Formula; Functional; Interface spacing [Å]
Ir(111) deposited on LiYF4(112) (scheelite structure); r2SCAN+rVV10; 2.17
Ru(0001) on Li3PO4(110) (lithiophosphate structure); r2SCAN+rVV10; 2.26
RuAl(110) deposited on TiSi-ended Ti5Si3(10−11) (Mn5Si3 structure); r2SCAN+rVV10; 1.68
Nb(110) deposited on NaF(001) (rock salt structure); r2SCAN+rVV10; 2.62
Ni(111) deposited on MoO2(−101) (tugarinovite structure); r2SCAN+rVV10; 1.38
Zn(0001) deposited on LaAlO3(11−20) (rhombohedral perovskite structure); r2SCAN+rVV10; 2.35
In(101) on ZrO2(111) (baddeleyite structure); r2SCAN+rVV10; 2.23
Zn(0001) deposited on ScN(001) (rock salt structure); r2SCAN+rVV10; 2.55
In(101) on TiO2-ended BaTiO3(001) (cubic perovskite structure); r2SCAN+rVV10; 2.47
Rh(001) deposited on ZrO2(101) (tetragonal zirconia structure); r2SCAN+rVV10; 1.62
Os(0001) on AlN(10−10) (wurtzite structure); r2SCAN+rVV10; 2.14
Sr(111) on SrO-ended SrTiO3(001) (cubic perovskite structure); r2SCAN+rVV10; 2.35
Nb(110) deposited on MgO(001) (rock salt structure); r2SCAN+rVV10; 2.58
Al(001) deposited on HfO2(100) (polar orthorhombic hafnia structure); r2SCAN+rVV10; 1.51
Ag(111) on TiC(110) (rock salt structure); r2SCAN+rVV10; 2.12
Fe(110) on TiSi-ended Ti5Si3(0001) (Mn5Si3 structure); r2SCAN+rVV10; 1.79
Cr(110) deposited on CoSi2(110) (fluorite structure); r2SCAN+rVV10; 2.10
Pd(001) deposited on AlN(11−20) (wurtzite structure); r2SCAN+rVV10; 2.04
Cu(001) on YVO4(100) (zircon structure); r2SCAN+rVV10; 1.81
CuPd(110) deposited on ZnWO4(010) (wolframite structure); r2SCAN+rVV10; 2.13
Ta(110) deposited on NaTaO3(120) (orthorhombic perovskite structure); r2SCAN+rVV10; 1.26
Na(110) deposited on C(0001) (graphite structure); r2SCAN+rVV10; 2.75
Sb(0001) on YF3(001) (β-YF3 structure); r2SCAN+rVV10; 2.49
Mo(110) deposited on HfO2(100) (polar orthorhombic hafnia structure); r2SCAN+rVV10; 1.50